First-principles data

At the r2SCAN meta-GGA level, the MgBi2O6(100) surface (P42/mnm, #136) (7.3 Å thick) shows a VBM depth below vacuum of 8.19 eV.

According to revPBE+D3, a neutral O vacancy (site 4 of 4) in Mg4GeSiO8 (P3m1) (28-atom cell, from the pure elements) (remark: doubtful: it includes the strain energy of another functional's geometry) has a formation enthalpy of 4.23 eV.

At the DFT (PBEsol) level, ferroelectric LN shows a bulk elastic modulus of 116 GPa. In the lab, it shows a bulk modulus of 112 GPa.

According to revPBE, the neutral selenium vacancy (VSe) (site 2 of 3) in Mg4SSe3 (R3m, #160) (32-atom host supercell, chemical potentials taken from the elemental phases) (remark: doubtful: it includes the strain energy of another functional's geometry) has a formation enthalpy of 3.35 eV.

According to DFT (PBE), an isolated sheet of GeTiO3 has a VBM depth below vacuum of 5.69 eV.

At the r2SCAN meta-GGA level, a (100) slab of lutetium nickel borocarbide (LuNi2B2C) (I4/mmm, #139) (5.1 Å thick) (remark: doubtful: it includes the strain energy of another functional's geometry) shows a surface energy σ of 2.51 J/m^2.

At the DFT (PBEsol) level, the neutral oxygen vacancy (VO) in scheelite-type zirconium orthogermanate (24-atom host supercell, chemical potentials taken from the elemental phases) (remark: doubtful) shows a formation enthalpy of 4.03 eV.

At the DFT (PBEsol) level, the Co2Pd(001) surface (Immm, #71) (7.9 Å thick) shows an average DOS within approximately ±0.2 eV of the Fermi level of 1.148 states/eV per atom, a spin polarisation near the Fermi level of -74.62 % and a largest atomic spin magnetic moment of 1.975 Bohr magnetons.

According to r2SCAN+rVV10, the neutral oxygen vacancy (VO) in a sheet of H2MnO2 (periodic cell with 35 atoms) (remark: not the ground state) has a net spin magnetic moment per cell of 35 Bohr magnetons and a largest atomic spin magnetic moment of 4.567 Bohr magnetons.

At the DFT (PBEsol) level, the GaAl2P2N(100) surface (Imm2, #44) (5.4 Å thick) shows a surface energy σ of 1.13 J/m^2.

According to DFT (PBE), the NiAs-type zirconium monotelluride(11-20) surface (P63/mmc, #194) (5.6 Å thick) has an average DOS within approximately ±0.4 eV of the Fermi level of 0.739 states/eV per atom.

According to PW91, a (11-20) slab of lutetium trifluoride (LuF3) (P-3m1, #164) (7.7 Å thick) has a CBM depth below vacuum of 1.75 eV.